bare AlN(10-10), surface N atom (bonded to 3 Al, and to Si of the adsorbate; 0.1 Å above the adsorbate-free surface's top heavy atom) beside reacted SiF4 (split into F3Si (on Al and N) and F (on Al)), coverage 1.08 per nm² by PBEsol ΔSCF on r2SCAN+rVV10 geometries (remark: its lab check passed, but had no case like this; other products may be lower) -> BE(N 1s) relative to E_vac of the surface prior to adsorption (single-line experimental calibration) 402.74 eV, N 1s binding energy shift relative to the substrate peak 1.38 eV
N(CH3)2* on Si-terminated tetragonal MoSi2(112) precovered with 15.7 Si*/nm², 1.65 nm² cell by RPBE//rev-vdW-DF2 (remark: the same calculation in rev-vdW-DF2 missed its lab check on clean surfaces; the surface itself rearranges; the layer rearranges into a lower form than its reference; the search may have missed a lower arrangement of the layer; the layer is metastable) -> ΔE_f (vs. CH4(g), NH3(g), H2(g)) 1.26 eV
the aqueous cleavage of the Si-Br bond of SiH2(SiH3)-Br (a cluster model of silicon after a halogen's etch) by acid hydrolysis with H3O⁺, 3 further explicit waters, etchant at 1 mol/L, associative path by LC-ωPBE-D3(BJ)/SMD//B3LYP-D4 (remark: this method missed its lab check; probably too high, as the hydronium must stay beside the bond) -> G(reactant complex) − G(separated reactants) at 25 °C 35.8 kJ mol⁻¹, Gibbs free energy change for forming the intermediate adduct from the separated reactants at 25 °C 48.6 kJ mol⁻¹, Gibbs free energy of TS2 (Si–Br bond cleavage with H transfer) relative to the separated reactants at 25 °C 56.4 kJ mol⁻¹, Gibbs free energy of the product complex relative to the separated reactants at 25 °C 52.2 kJ mol⁻¹
bare α-Al2O3(0001), band of the antisymmetric C-H stretch of CH3 bonded to N (one mode per cell) at the reacting site after the step SiMe3(NMe2) → SiMe3* + NMe2*, 1.4 nm² cell by rev-vdW-DF2 (remark: such values missed their lab check in r2SCAN+rVV10; the product may have lower forms) -> ν̃_harm 2969 cm^-1
gas-phase ion-pair formation e⁻ + Pd(allyl)(NH2) → Pd(allyl)⁺ + NH2⁻ + e⁻ by r2SCAN-D4//ωB97X-D3(BJ) (remark: not checked against measurements) -> thermodynamic threshold energy at 0 K 8.87 eV
Ge substituting for one Si atom at a depth of 5.3 Å in Si-terminated ZrSi2(021), axes c < a < b by BEEF-vdW on rescaled rev-vdW-DF2 geometries (remark: the same calculation in rev-vdW-DF2 missed its lab check on pure metals) -> substitutional energy of Ge at the Si site (μ_Ge and μ_Si from the pure solids) 0.14 eV
gas-phase ion-pair formation e⁻ + AlCl2(SMe) → AlCl(SMe)⁺ + Cl⁻ + e⁻ by ωB97M-V//ωB97X-D3(BJ) (remark: not checked against measurements) -> thermodynamic threshold energy at 0 K 8.62 eV
0.5 ML O(3-fold hollow)/Mo(110)-(2×1), N atom (in C2H6N; bonded to 2 C, and to 2 Mo of the surface) of the adsorbed product of the step SiMe3(NMe2) → SiMe3* + NMe2*, coverage 0.89 per nm² by RPBE ΔSCF on r2SCAN+rVV10 geometries (remark: not checked against measurements; the product may have lower forms) -> N 1s BE shift from N attached to 2 C and one Si in TMSDMA vapor, after addition of the adsorbate-free substrate's work function -0.51 eV
LaLuO3 with the ilmenite structure, stress-free, space group R-3 by r2SCAN+rVV10 (remark: not checked against measurements; the ilmenite-type cell's phonons weren't tested) -> smallest lattice constant 5.849 angstrom, intermediate lattice parameter 5.849 angstrom, length of the longest unit-cell vector 15.344 angstrom, V/Z 75.76 Å^3, maximum atomic offset with respect to the ideal structure 0.12 angstrom
breakdown of Al(C2H5)3F already adsorbed on Al/Ir-terminated IrAl(110) into Al(C2H5)2F* and C2H5* by RPBE//rev-vdW-DF2 (remark: this method puts whole depositions too far uphill; a bond is so stretched that an adsorbate may be little more than its pieces) -> energy change of the surface reaction, each species adsorbed on its own -1.10 eV
near-interface regular Al–O bond, a-HfO2 on a-Al2O3, 0.3 Å into the amorphous Al2O3 from interface 2, total charge 0, reaction: Al-O + H2O → Al-OH + H-O by hybrid DFT (HSE06) (remark: one path at one site in one model; not checked against measurements) -> energy of the initial state with respect to the neutral site plus free H2O 0.32 eV, energy at the top of the minimum-energy path relative to the unreacted neutral site and isolated H2O 1.14 eV, relative energy of the final state (zero: separated neutral site and H2O gas molecule) 1.06 eV
wurtzite gallium mononitride, Sr(Ga), net spin 1 μB at charge 0 and 0 μB at charge -1 by HISS (remark: such values missed their lab check) -> emission bandwidth at 0 K for electron capture by a center of charge 0 0.42 eV
hydroxylated low-cristobalite SiO2(101) with 4.9 non-geminal silanols per nm², etch step (*CH2)2(*O)SiF + HF(g) → (*CH2)(*O)SiF2 + *CH3 (HF breaking the Si-C back bond; CH2 in place of two of the site's O neighbours), 1.63 nm² cell by ωB97M-V//r2SCAN+rVV10 (remark: not checked against measurements) -> E_ads of the reactant prior to reaction (more negative = stronger binding) -0.62 eV, ΔE from the separated reactants to the product -0.97 eV
a-InGaZnO4, O atom (neighbours Ga at 1.84 Å (which has 3 O), In at 2.06 Å (5 O), In at 2.11 Å (6 O); 2.64 Å from the defect) at an O vacancy (charge +1; the missing O was bonded to 1 In, 2 Ga and 1 Zn; nearest metals Ga at 1.8 Å, Zn at 2.1 Å, In at 2.3 Å, Ga at 2.3 Å and Ga at 3.4 Å) by HSE06 on r2SCAN geometries (remark: not checked against measurements; a learned potential made the glass; it may ionize in a larger cell; this form is never the stable one in HSE06) -> ¹⁷O isotropic hfcc -50.0 MHz, principal ¹⁷O HFCC (smallest in magnitude) -40.9 MHz, intermediate-magnitude principal value of the ¹⁷O hyperfine tensor -41.1 MHz, principal ¹⁷O hyperfine coupling constant of largest magnitude -68.1 MHz
dinickel silicide (No. 62), (111) facet, outer planes as cut: Ni/Ni/Ni/Ni at depths of 0.0/0.2/0.3/0.5 Å, axes: 5.0 × 3.7 × 7.0 Å by r2SCAN+rVV10//rev-vdW-DF2 (remark: not checked against measurements) -> γ_surf (at mid-range chemical potentials) 2.89 J/m²
Al-O bond-breaking reaction in aqueous etching of Al silicate by the F⁻ ion (cluster model Al(OH)2(H2O)-OSi(OH)3), 3 further explicit waters, etchant at 1 mol/L, a path on which the metal first binds the new group by DLPNO-CCSD(T)/CBS//B3LYP-D4 plus ωB97M-V/SMD solvation (remark: this method missed its lab check; includes the metal's uptake of water; the metal may hold too few waters; forms with a further bridge, which can be much lower, were left out) -> G(reactant complex) − G(separated reactants) at 25 °C -7.9 kJ mol⁻¹, ΔG_TS1 relative to the sum of the isolated reactants (Al–F bond making, T = 25 °C) 26.3 kJ mol⁻¹, Gibbs energy change at 25 °C from the separated reactants to the first intermediate (bond uncleaved, metal bearing a new group other than water) -53.9 kJ mol⁻¹, TS2 free energy vs. free reactants (2 H transfers, 25 °C) 23.5 kJ mol⁻¹, ΔG of the second intermediate vs. separated reactants (bond intact, new ligand other than H2O on the metal, 25 °C) -3.2 kJ mol⁻¹, Gibbs free energy of the product complex relative to the separated reactants at 25 °C -30.9 kJ mol⁻¹